Simulation summary

Compound; Symmetry; System; Method; Result
ZrNb8; P-31m; (2-1-11) surface; r2SCAN; workfunction 4.46 eV
WMoSe4; P-6m2; carriers: holes; PBEsol, with HSE06's band energies; "relative contribution of acoustic modes to the resistivity of holes, to the nearest 5% 20 %; density of states effective mass m*d of holes from HSE06 bands 0.78 m_0"